DFT results

With DFT-PBEsol, we obtain for Y2IrGa3 (space group Cm) a ⟨d⟩ from the Ir site to its 10 NNs of 2.879 Å.